{"compound": "TaN", "space_group": "P-62m", "system": "Ar migration by the interstitial mechanism, on the way Ar takes a site of N and pushes that atom out, at the highest saddle for diffusion along [001], Ar next to 4 Ta and 2 N, host Ta/N displaced off the lattice sites", "method": "DFT (r2SCAN)", "shortest Ar-Ta interatomic distance [Å]": 2.18, "shortest Ar-N interatomic distance [Å]": 2.33, "distance from Ar to the nearest ideal Ta lattice site (vacant) [Å]": 1.15, "shortest Ar–V_N distance [Å]": 1.3}